Simulation summary

wurtzite mercury(II) sulfide (space group P6₃mc, No. 186)
functional: DFT-PBEsol
elastic-constant Debye temperature TD: 141.5 K
experiment: HgS (phase not stated): Debye temperature 152 K (calorimetric, extrapolated to 0 K)

CoPt3Ni2Si3 (space group Imm2), +0.5% uniaxial strain along [001]
functional: DFT-r2SCAN
d_max from Ni to its first coordination shell: 2.861 Å
avg. transverse strain εT: -0.236 %